TPSSh gives Y2SeO6 [I-42m] (-1% biaxial strain in the (110) plane) a theoretical E_g^dir of 5.037 eV.